DFT results

| Compound | Space group | Case | Method | Remark | Specific surface energy [J/m^2] | measured |
|---|---|---|---|---|---|---|
| orthorhombic ruthenium diboride (100) | - | film 10.0 angstroms in thickness | PBEsol | - | 2.93 | - |
| Sr4MgZnN4 | Cmmm | (100) surface, 10.8 Å film | PET-MAD-S 1.6+D3(BJ) (machine-learned potential) | - | 0.68 | - |
| orthorhombic TiZrHfN3 (010) | #44 | film 4.4 angstroms in thickness | r2SCAN | doubtful: it includes the strain energy of another functional's geometry | 1.54 | - |
| sapphire (aluminum(III) oxide) | - | (0001)-oriented surface, film 6.6 angstroms in thickness | PBE | - | 1.50 | Al2O3 (R-3c): mean surface energy = 1 J/m² (from equilibrium with liquid nickel, sessile drop) |